First-principles data

When PbSi11 [P3m1] is calculated with WC (remark: doubtful), the density of states within about 0.4 eV of the Fermi level is 0.113 states/eV per atom. When VTi2WO8 [C222] (uniaxial [010] strain of +1.2%) is calculated with PBEsol, the density of states within about 0.4 eV of the Fermi level is 0.506 states/eV per atom, the spin polarisation near the Fermi level is 45.42 %, the largest spin moment on one atom is 1.664 μB, the energy relative to the unstrained cell is 0.099 meV/atom and the uniaxial stress, positive in tension is 0.286 GPa. When SnSi5C3Ge3 [P3m1] (+1% uniaxial strain along [0001], other dimensions held) is calculated with WC, the density of states within about 0.4 eV of the Fermi level is 0.134 states/eV per atom. We ran r2SCAN+rVV10 on VMo2WSe8 [Pm] and found that its density of states within about 0.4 eV of the Fermi level is 0.350 states/eV per atom. We ran PBE+D3(BJ) on rhombohedral Bi [R-3m] (remark: doubtful) and found that its density of states within about 0.4 eV of the Fermi level is 0.193 states/eV per atom. We ran optB88-vdW on ordered Sn1.5Ge0.5C [P63mc] (-2.25% equibiaxial strain in (0001)) and found that its density of states within about 0.4 eV of the Fermi level is 0.241 states/eV per atom. We ran LDA on AgK2F4 [Cmmm] (remark: doubtful) and found that its density of states within about 0.4 eV of the Fermi level is 0.494 states/eV per atom. When Ge2Si5C5 [P3m1] is calculated with r2SCAN, the density of states within about 0.4 eV of the Fermi level is 0.175 states/eV per atom. When In2ZnP2Br2 [R3m] is calculated with rVV10, the density of states within about 0.4 eV of the Fermi level is 0.297 states/eV per atom. We ran r2SCAN+rVV10 on HfTi2TaO8 [Imm2] and found that its density of states within about 0.4 eV of the Fermi level is 0.278 states/eV per atom, its spin polarisation near the Fermi level is 74.55 % and its largest spin moment on one atom is 0.521 μB. When Au5Pb2O6 [P-31m] is calculated with r2SCAN, the density of states within about 0.4 eV of the Fermi level is 0.267 states/eV per atom. We ran PBE on ordered Hf0.5Zr0.5N [P2/m] and found that its density of states within about 0.4 eV of the Fermi level is 0.305 states/eV per atom and its energy relative to the C2/m order is 7.930 meV/atom.